DFT results

With r2SCAN meta-GGA, we obtain for CaLaPd4Ga2 (P-6m2) an interband ε2 (3 eV) of 8.6 and an interband ε2 (5 eV) of 5.4.
With r2SCAN meta-GGA, we obtain for YPd$_3$Zn$_9$ (C2/m, no. 12) an interband ε2 (0.5 eV) of 178, an interband ε2 (0.75 eV) of 94, an interband ε2 (1 eV) of 47, an interband ε2 (1.25 eV) of 29, an interband ε2 (1.5 eV) of 18 and an interband ε2 (2 eV) of 11.
With r2SCAN meta-GGA, we obtain for Zr$_2$Ni$_3$AuAl$_2$ (P3m1, no. 156) an interband ε2 (0.5 eV) of 23, an interband ε2 (0.75 eV) of 36, an interband ε2 (1 eV) of 30, an interband ε2 (1.25 eV) of 18, an interband ε2 (1.5 eV) of 14 and an interband ε2 (2 eV) of 15.
Calculations on Mg8Ni (I4/mmm) with r2SCAN meta-GGA yield an interband ε2 (3 eV) of 5.8 and an interband ε2 (5 eV) of 1.3.
With r2SCAN meta-GGA, we obtain for cubic Laves phase TmPt$_2$ an interband ε2 (0.5 eV) of 49, an interband ε2 (0.75 eV) of 58, an interband ε2 (1 eV) of 32, an interband ε2 (1.25 eV) of 21, an interband ε2 (1.5 eV) of 17 and an interband ε2 (2 eV) of 19.
With r2SCAN meta-GGA, we obtain for RaTc2P2 (I4/mmm) an interband ε2 (0.5 eV) of 17, an interband ε2 (0.75 eV) of 16, an interband ε2 (1 eV) of 20, an interband ε2 (1.25 eV) of 18, an interband ε2 (1.5 eV) of 17 and an interband ε2 (2 eV) of 12.
Calculations on CaMg5Sn2 (Immm) with r2SCAN meta-GGA yield an interband ε2 (3 eV) of 17 and an interband ε2 (5 eV) of 3.0.
With r2SCAN meta-GGA, we obtain for AuIn3Sn (C2/m) an interband ε2 (3 eV) of 9.3 and an interband ε2 (5 eV) of 2.3.
Calculations on Y$_2$Ir$_7$B$_3$ (P6/mmm, no. 191) with r2SCAN meta-GGA yield an interband ε2 (3 eV) of 22 and an interband ε2 (5 eV) of 9.0.
Calculations on MgCu9In2 (R-3m) with r2SCAN meta-GGA yield an interband ε2 (0.5 eV) of 151, an interband ε2 (0.75 eV) of 63, an interband ε2 (1 eV) of 22, an interband ε2 (1.25 eV) of 11, an interband ε2 (1.5 eV) of 10 and an interband ε2 (2 eV) of 13.
Calculations on WMnRh$_6$ (P4/mmm, no. 123) with r2SCAN meta-GGA yield an interband ε2 (3 eV) of 29 and an interband ε2 (5 eV) of 6.8.
With r2SCAN meta-GGA, we obtain for AuInGa (P4/nmm, no. 129) an interband ε2 (3 eV) of 8.3 and an interband ε2 (5 eV) of 4.0.